Simulation summary

DFT (LDA) predicts that Hf2P [P-62m] (-3% biaxial strain in the (0001) plane) (remark: doubtful) has an average DOS within approximately ±0.2 eV of the Fermi level of 0.477 states/eV per atom.